DFT results

SrV$_{2}$O$_{4}$ (space group #141) by a test of r²SCAN+U's magnetic order (no splitting calculated) (remark: not an altermagnet) => average altermagnetic spin splitting (HSE06) 0.000 eV
BiCrO$_{3}$ (space group #46) by a study of an altermagnet's splitting in HSE06 (with r²SCAN+U's k-mesh correction) (remark: from a coarse k-mesh) => average altermagnetic spin splitting (HSE06) 0.050 eV
CuWO4 (space group P2/c) by a test of r²SCAN+U's magnetic order (no splitting calculated) (remark: not an altermagnet) => average altermagnetic spin splitting (HSE06) 0.000 eV
Fe5V4O15 (space group C2/c) by HSE06 hybrid DFT => average altermagnetic spin splitting (HSE06) 0.125 eV
Ba$_{2}$Sm$_{2}$Mn$_{4}$O$_{11}$ (space group #3) by a test of r²SCAN's magnetic order (no splitting calculated) => average altermagnetic spin splitting (HSE06) 0.000 eV
CoSbO$_{4}$ (space group #13) by a test of r²SCAN+U's magnetic order (no splitting calculated) (remark: not an altermagnet) => average altermagnetic spin splitting (HSE06) 0.000 eV
CeCuSe$_{2}$ (space group #14) by a test of r²SCAN's magnetic order (no splitting calculated) (remark: not an altermagnet, but too close in energy to one to be ranked) => average altermagnetic spin splitting (HSE06) 0.000 eV
Li$_{4}$SrLa$_{15}$Co$_{4}$O$_{32}$ (space group #5) by a test of r²SCAN+U's magnetic order (no splitting calculated) (remark: not an altermagnet) => average altermagnetic spin splitting (HSE06) 0.000 eV